Computed values

SiHF3 on the mixed silicon/titanium-terminated Ti5Si3 (0001) surface by RPBE//rev-vdW-DF2 (remark: the same calculation in rev-vdW-DF2 missed its lab check on binding energies; the program warned about an electronic state) -> harmonic free energy of adsorption at 10 Pa (200 °C) 0.23 eV, harmonic free energy of adsorption at 10 Pa (300 °C) 0.50 eV, harmonic free energy of adsorption at 10 Pa (400 °C) 0.75 eV
zinc-blende SiGe in F-43m, Tc on Si's site, an ordered alloy, charge -1 by DFT (r2SCAN) (remark: such values missed their lab check; one k-point can split like atoms by about 0.3 eV) -> initial-state Ge 2p binding-energy shift from the perfect crystal (mean over 4 atoms 2.4 Å from the defect's centre) -0.87 eV
(101) surface of α-cristobalite SiO2 with a single-silanol density of 4.9 nm⁻², N atom (in a molecule with no bond to the surface; bonded to 2 C and Hf; one of 4 alike) of intact adsorbed Hf(NEtMe)4, adsorbed at an areal density of 0.61/nm² by PBEsol ΔSCF on r²SCAN+rVV10 geometries (remark: its lab check passed, but had no case like this; at best metastable, as a reacted form is lower) -> core-level N 1s binding energy (from the vacuum level of the adsorbate-free surface, calibrated to one measured line) 403.11 eV
process e⁻ + C2F3I → CFI⁻ + CF2 (DEA, gas phase), parent molecule: trifluoroiodoethylene by B2GP-PLYP-D3(BJ)//ωB97X-D3(BJ) (remark: not checked against measurements) -> thermochemical threshold energy at 0 K 2.21 eV
a single Cu adatom on one layer of pseudomorphic Ir on Ru(0001) by transition-state theory on r²SCAN+rVV10 (remark: not checked against measurements; the added element's arrangement is assumed; only a scale, as the barrier is under 3 kT) -> rate per path of hopping in the easiest direction (250 °C) 1e+11 s⁻¹, rate per path of hopping in the easiest direction (400 °C) 2e+11 s⁻¹
diamond-cubic Ge in Fd-3m, As on Ge's site, with the pure elements as reservoirs by hybrid DFT (HSE06) (remark: an unsure finite-size correction; not checked against measurements) -> formation energy with Fermi level in mid gap 0.40 eV, most stable charge with Fermi level in mid gap 1 e, formation energy with Fermi level at valence band top (charge +1) 0.02 eV
bare CoSi2(111) slab whose topmost trilayer is Si–Co–Si, surface Co atom (bonded to 7 Si, and to C of the adsorbate; 0.4 Å below the adsorbate-free surface's top heavy atom) beside reacted acetic acid (split into C2H3O (on Co and Si) and OH (on Si)), adsorbed at an areal density of 0.91/nm² by PBEsol ΔSCF on r²SCAN+rVV10 geometries (remark: its lab check passed, but had no case like this; other products may be lower) -> core-level Co 2p3/2 binding-energy shift (relative to the substrate's own line) 0.37 eV
clean tungsten (110) surface, reaction Ru(EtCp)2 → C14H17Ru* + H* (by C-H scission; Ru(EtCp)2 = bis(ethylcyclopentadienyl)ruthenium) at a full inhibitor layer of trimethoxy(propyl)silane (bound by Si(nPr)(OMe)3 → SiC5H13O2* + CH2O* + ½ H2; 2.0 per nm²), supercell area 1.48 nm², p_gas = 10 Pa by transition-state theory on rev-vdW-DF2//r²SCAN+rVV10 (remark: not checked against measurements; assumes that the H is carried off; the inhibitors move aside, over an unknown barrier; with estimated vibrations) -> log10 of the net rate per site in s⁻¹, ignoring competing reactions (150 °C) -4.9, log10 of the net rate per site in s⁻¹, ignoring competing reactions (250 °C) -4.3, log10 of the net rate per site in s⁻¹, ignoring competing reactions (350 °C) -3.9